DFT results

According to GGA-PBEsol, the band of the wag of SiH2 bonded to C and Si (mixed with the rock of CH3 bonded to Si; Si-C stretch of CH3 bonded to Si; one mode per cell) at the reacting site after the step SiH3CH3(g) → SiH2CH3* + H* (at the two atoms of one dimer (bare Si and bare Si)) on clean (001) surface of Si₀.₂₅Ge₀.₇₅, 2×1-reconstructed (in-plane cell area of 2.5 nm²) (remark: not checked against measurements; the product may have lower forms; rough, from few k-points) has an IIR per cell (in-plane, x + y) of 25 km/mol. At the rev-vdW-DF2 level, CH3 adsorbed on Si-terminated tetragonal MoSi2(112) precovered with 6.5 CH3 per nm² (in-plane cell area 1.24 nm²) (remark: this method missed its lab check on clean surfaces; the surface itself rearranges; the layer rearranges into a higher form than its reference, and a lower one may exist; the layer has a lower arrangement that the search missed; may include a further rebuilding of the surface) shows an adsorption energy E_ads (negative = bound) of -1.41 eV and a ΔΔE_ads vs. clean surface (positive = weaker binding) of 1.43 eV. At the r²SCAN level, Ge_Ru in a-Ru₇₀Ta₃₀ (site-averaged) (remark: this method missed its lab check; a learned potential made the glass; sites were chosen for an easy hop of the host's atom) shows a vacancy-assisted diffusion activation energy measured from the Ru self-diffusion value (difference of migration barriers, less the binding to the vacancy) of -0.55 eV. According to PBEsol on rescaled r2SCAN geometries, one chlorine atom captured by a single vacancy in Ag in Fm-3m, no. 225 (exposed to HCl and H₂ at 1 bar each, equilibrium vacancy population, compound formation suppressed) (remark: not checked against measurements) has a log10 of the equilibrium concentration of dissolved Cl in atoms per host atom at 100 °C of -18.4, a log10 of the equilibrium concentration of dissolved Cl in atoms per host atom at 400 °C of -11.9 and a log10 of the equilibrium concentration of dissolved Cl in atoms per host atom at 800 °C of -8.9. At the HSE06 on r2SCAN geometries level, an O atom (bonded to 2 In and 1 Zn; 2.44 Å from the defect) at interstitial H (charge -1; as a hydroxyl; nearest metals In at 2.4 Å, In at 2.7 Å, In at 2.7 Å, In at 3.0 Å and Ga at 3.2 Å) in amorphous In-Ga-Zn oxide (In:Ga:Zn = 3:1:1) (remark: such values missed their lab check; a learned potential made the glass; the structure isn't a minimum in HSE06; it may ionize in a larger cell; metals trap two of the electrons, and in HSE06 such forms are almost never as stable as charge +1; the sign means little, as η is near 1) shows a ¹⁷O quadrupole coupling C_Q (eQV_zz/h) of -5.36 MHz. At the TASK on r2SCAN geometries level, lithium-doped CdTe (F-43m) with a dopant concentration of 4.5×10²⁰ atoms/cm³ (3.12% of the cadmium replaced) (periodic doping, neutral charge state, lattice vectors held at pristine r2SCAN+rVV10 values, SOC off) (remark: the same calculation in HSE06 missed its lab check) shows an optical bandgap increase with EF lowered rigidly in the undoped host bands to give the same hole count of 0.241 eV, a rigid-band optical mass of the undoped host at the same hole density of 0.619 mₑ and an unscreened plasma energy of the undoped host in the rigid-band approximation at the same hole concentration of 1.00 eV. At the BEEF-vdW on rev-vdW-DF2 geometries level, an ordered monolayer of the carboxylic acid C11H5F17O2 (R-COOH → RCOO* + H*, R = 1H,1H,2H,2H-perfluorodecyl, H* on a surface anion) on bare wurtzite ZnO(10-10) (2.98 molecules per nm², 1 per cell) (remark: this kind of calculation missed its lab check; such changes were mostly too negative) shows a coating-induced work function change Δφ from the vacuum level shift under flat-band conditions of 0.53 eV. At the PBEsol on HSE06 geometries level, a chlorine dopant on an oxygen site (ClO) in cubic Y₂O₃ (charge 0, spin 1/2, about C1 symmetry, nucleus: Y with 5 O at 2.18 to 2.44 Å and 1 Cl at 2.64 Å, with the most spin) (remark: hardly checked against measurements for such a metal; the orbital term is left out, and may be large; the isotropic part lacks core polarization) shows an isotropic hyperfine constant a of yttrium-89 of -85.3 MHz and a ⁸⁹Y dipolar hyperfine coupling constant T (A∥ = A_iso + 2T) of -4.50 MHz.